Computed values

Task: estimate the PBEsol result for a Co_Ni center in NiPtFe₂ (space group P4/mmm, No. 123) (12.5% Co doping).
Answer: unit cell dimension a 3.642 angstrom, unit-cell parameter c 3.663 angstrom, ⟨d⟩ from the doped site to its 12 NNs 2.577 angstrom and relative change in mean atomic volume 0.042 %

Q: What does r2SCAN give for Al₆PAs₂Sb₃ (space group P3m1, No. 156)?
A: The unit cell dimension a is 4.168 angstrom and the unit-cell parameter c is 20.46 angstrom.

Task: estimate the PBE+D3(BJ) result for a neutral V_O center (site 2 of 2) in SnMg₂GeO₆ (space group R3, No. 146) (supercell size: 40 atoms, reference: pure elements) (remark: doubtful: it includes the strain energy of another functional's geometry).
Answer: formation energy 4.85 eV

Q: What does LDA give for the Zn₂CaGe₂ (100) surface (space group P4/nmm, No. 129) (8.5 Å thick layer) (remark: doubtful: it includes the strain energy of another functional's geometry)?
A: The surface energy per unit area is 0.93 J/m^2.

Task: estimate the AM05 result for Sn₅Na (space group P4̄2₁m, No. 113) (remark: doubtful).
Answer: density of states N(E) averaged over approximately E_F ± 0.4 eV 0.244 states/eV per atom

Q: What does r2SCAN give for ordered PbS₀.₇₅Se₀.₂₅ (space group Pmmm, No. 47)?
A: The polycrystalline shear modulus in the Voigt-Reuss-Hill approximation is 31.27 GPa, the aggregate Young's modulus Y (VRH) is 79.10 GPa, the ν (Hill average) is 0.265, the longitudinal sound speed in the polycrystalline material is 3.583 km s⁻¹, the aggregate shear-wave velocity V_S is 2.027 km s⁻¹ and the Θ_D (elastic) is 222.7 K.

Task: estimate the PBEsol result for the In₃AsSb₂ (112̄0) surface (space group P3m1, No. 156) (6.8 Å thick layer).
Answer: surface energy per unit area 0.47 J/m^2

Task: estimate the PBE result for the Ga₃PAs₂ (112̄0) surface (space group P3m1, No. 156) (9.9 Å thick layer).
Answer: electron affinity (EA) 4.06 eV

Q: What does LDA give for the hcp Ni (0001) surface (16.1 Å thick layer)?
A: The density of states N(E) averaged over approximately E_F ± 0.2 eV is 1.974 states/eV per atom, the spin polarization P close to the Fermi level is -81.74 % and the largest local magnetic moment (spin contribution) is 0.637 μB.

Q: What does PBEsol give for the Zn₂MgTe₃ (112̄0) surface (space group P3m1, No. 156) (8.9 Å thick layer)?
A: The ionisation energy is 5.47 eV.

Task: estimate the r2SCAN+D3(BJ) result for a (111) film of LuH₂ (approximately 14 Å thick, with Br on the outermost H sites).
Answer: calculated band-gap energy 0.00 eV

Task: estimate the r2SCAN+rVV10 result for a sheet of TlGaSeTe (space group P3m1) (1 layer) (remark: doubtful).
Answer: electron affinity (EA) 3.78 eV